DFT results

1. KLa₂SbTe₂ [P3̄m1]: r2SCAN+rVV10 formation energy -1.67 eV atom⁻¹
2. InGaN₂ [Pmc2₁]: r2SCAN+rVV10 formation energy -0.40 eV atom⁻¹
3. ZrZnTl [P6₃/mmc]: r2SCAN formation energy -0.13 eV atom⁻¹
4. AlAsO4 [P-1]: r2SCAN formation energy -2.15 eV atom⁻¹ [experiment: AlAsO4 (P3121): formation enthalpy -1431.1 kJ/mol, or -2.4721 eV/atom (298.15 K)]
5. BaSc₄Ru₃Ge [P4/nmm]: r2SCAN formation energy -0.66 eV atom⁻¹
6. Ti8Sn15MoO48 [Cmm2]: HSE06 formation energy -2.16 eV atom⁻¹
7. Mo3CrC4 [P-6m2]: r2SCAN formation energy -0.04 eV atom⁻¹
8. Sr₃Cu₃Mn₂O₄S₃ [P2]: r2SCAN+U formation energy -1.78 eV atom⁻¹
9. vanadium pentoxide (V₂O₅) [P4₂/mbc]: HSE06 formation energy -2.36 eV atom⁻¹ [experiment: V2O5 (Pmmn): formation enthalpy -1559 kJ/mol, or -2.309 eV/atom (298 K)]
10. Pr₂Ti₂O₅S₂ [I4/mmm]: r2SCAN formation energy -3.14 eV atom⁻¹
11. barium metasilicate (BaSiO₃) [P6₃/mmc]: r2SCAN formation energy -3.05 eV atom⁻¹ [experiment: BaSiO3 (P212121): formation enthalpy -1623.6 kJ/mol (298 K)]
12. MgMo₂O₆ [P4₂/mnm]: r2SCAN+rVV10 formation energy -2.35 eV atom⁻¹